{"compound": "orthorhombic ZnSiO3", "space_group": "#72", "method": "mBJ", "remark": "doubtful: the cells may differ in a second way, such as a distortion that only some of them made, so their differences needn't come from the stated change", "calculated Eg [eV]": 6.00}
{"compound": "Hf2Zn2Ga", "space_group": "P4/mbm", "system": "Sn substituting for Ga, 1 in 6", "method": "r²SCAN", "substitution energy [eV]": 0.43}